crystal & symmetry & case & method & remark & energy of formation [eV] \\
\hline
CsNbP$_2$O$_8$ & #12 & Cu$_{i}^{0}$ center, 36-atom cell, μ$_i$ = μ$_i$(pure element) & DFT (PBEsol) & - & 1.77 \\
CaNiSb$_2$ & #129 & V$_{Sb}^{0}$ center (4-fold site), 32-atom cell, μ$_i$ = μ$_i$(pure element) & r²SCAN+rVV10 & - & 2.96 \\
Mg7In2 & P-31m & neutral H interstitial, 27-atom cell, In-rich & MS2 & doubtful: it includes the strain energy of another functional's geometry & -0.11 \\
Pb4SSeTe2 & Pm & neutral S-on-Se antisite, 32-atom cell, from the pure elements & DFT (PBEsol) & - & 0.07 \\
Ti$_{10}$PdSb$_5$ & #5 & Ti$_{Sb}^{0}$ center (next to 2 Pd and 8 Ti), 32-atom cell, μ$_i$ = μ$_i$(pure element) & DFT (PBEsol) & - & 1.58 \\
BNT (NaBiTi$_2$O$_6$) & #99 & O$_{i}^{0}$ center, 30-atom cell, μ$_i$ = μ$_i$(pure element) & DFT (PBEsol) & - & 0.66 \\
ordered Sc$_{0.25}$In$_{0.25}$Al$_{0.5}$N & #156 & V$_{Al}^{0}$ center (site 3 of 4), 48-atom cell, μ$_i$ = μ$_i$(pure element) & DFT (PBEsol) & - & 9.04 \\
Ge$_{10}$SiC & #8 & Ge$_{i}^{0}$ center, 36-atom cell, μ$_i$ = μ$_i$(pure element) & MS1 & doubtful: it includes the strain energy of another functional's geometry & 0.77 \\
Mg2IrCu3 & R-3m & neutral B interstitial, 24-atom cell, from the pure elements & mBEEF & doubtful: it includes the strain energy of another functional's geometry & 1.16 \\
Y6ZnTe3S2 & C2/m & neutral Te interstitial, 36-atom cell, from the pure elements & r²SCAN+rVV10+SOC & doubtful: it includes the strain energy of another functional's geometry & 1.08 \\
ZrSHCl & #160 & V$_{Cl}^{0}$ center, 28-atom cell, μ$_i$ = μ$_i$(pure element) & HSE06+D3(BJ) & doubtful: it includes the strain energy of another functional's geometry & 4.04 \\
ordered Ge$_{0.5}$Si$_{4.5}$C & #25 & V$_{Si}^{0}$ center (site 6 of 9), 48-atom cell, μ$_i$ = μ$_i$(pure element) & HSE06 hybrid DFT & doubtful: it includes the strain energy of another functional's geometry & 2.45 \\
HfSnS2Te2 & P3m1 & neutral S vacancy (next to 3 Hf), 24-atom cell, from the pure elements & r²SCAN+D3(BJ) & - & 4.88 \\
Ru$_2$CoAl$_3$ & #129 & Ru$_{Al}^{0}$ center (8-fold site), 24-atom cell, μ$_i$ = μ$_i$(pure element) & HSE06 hybrid DFT & doubtful: it includes the strain energy of another functional's geometry & 1.29 \\
VCrFeSi & #216 & Si$_{Cr}^{0}$ center, 32-atom cell, μ$_i$ = μ$_i$(pure element) & MACE-MPA-0 (machine-learned potential) & - & 1.03 \\
Ga$_2$Al$_3$N$_2$P$_3$ & #1 & V$_{P}^{0}$ center (site 1 of 3), 30-atom cell, μ$_i$ = μ$_i$(pure element) & r2SCAN meta-GGA & - & 3.29 \\
Sr$_2$CaPd$_3$Sb$_4$ & #115 & V$_{Sr}^{0}$ center, 30-atom cell, μ$_i$ = μ$_i$(pure element) & DFT-LDA & doubtful: it includes the strain energy of another functional's geometry & 3.83 \\
Ta5NbW3Ru3 & Pm & neutral Ta-on-Ru antisite (site 3 of 3), 24-atom cell, from the pure elements & PET-MAD-S 1.6 (machine-learned potential) & - & 0.99 \\
ZnGa5O8 & I-4m2 & neutral H interstitial, 28-atom cell, from the pure elements & r2SCAN meta-GGA & - & 0.36 \\
Ca4LuB3O10 & Cm & neutral O vacancy (site 5 of 6), 36-atom cell, from the pure elements & DFT (PBEsol) & - & 6.36 \\
Sc$_5$Pd$_2$As & #69 & V$_{Pd}^{0}$ center, 32-atom cell, μ$_i$ = μ$_i$(pure element) & r²SCAN+SOC & doubtful: it includes the strain energy of another functional's geometry & 2.57 \\
In4Ga3BP8 & P2 & neutral O interstitial, 32-atom cell, from the pure elements & HSE06 hybrid DFT & doubtful: it includes the strain energy of another functional's geometry & -2.10 \\
TeOSe & P21/m & neutral O vacancy, 24-atom cell, from the pure elements & SevenNet-l3i5 (machine-learned potential) & doubtful: it includes the strain energy of another functional's geometry & 1.56 \\
In6NPAs4 & Pm & neutral As interstitial, 24-atom cell, from the pure elements & DFT (PBEsol) & doubtful: the cell isn't fully relaxed & 1.14 \\
Rb$_2$PdH$_6$ & #225 & H$_{i}^{0}$ center, 36-atom cell, μ$_i$ = μ$_i$(pure element) & r2SCAN meta-GGA & - & 0.91 \\
V4Cr & R-3m & neutral V vacancy (14-fold site), 35-atom cell, V-rich & PET-OMAD-S (machine-learned potential) & - & 3.08 \\
ordered In$_{0.25}$Ga$_{0.75}$Sb & #156 & Ga$_{In}^{0}$ center, 32-atom cell, μ$_i$ = μ$_i$(pure element) & HSE06 hybrid DFT & doubtful: it includes the strain energy of another functional's geometry & -0.16 \\
ScTiAl$_6$ & #123 & Sc$_{Al}^{0}$ center (next to 8 Al and 4 Ti), 32-atom cell, μ$_i$ = μ$_i$(pure element) & DFT (PBEsol) & - & 0.42 \\
Pd$_5$Cu$_4$ & #139 & O$_{i}^{0}$ center, 27-site supercell, μ_Cu at the Cu-rich limit & MACE-MPA-0 (machine-learned potential) & - & 0.46 \\
Zr$_3$Ni$_4$Sb$_2$As$_2$ & #42 & Li$_{i}^{0}$ center, 33-atom cell, μ$_i$ = μ$_i$(pure element) & TM & doubtful: it includes the strain energy of another functional's geometry & -1.31 \\
HfPd2Si2 & I4/mmm & neutral Hf vacancy, 25-atom cell, from the pure elements & MS1 & doubtful: it includes the strain energy of another functional's geometry & 2.82 \\
Y3TaPd12 & P4/mmm & neutral Pd vacancy (site 1 of 5), 32-atom cell, from the pure elements & DFT (PBEsol) & - & 1.82 \\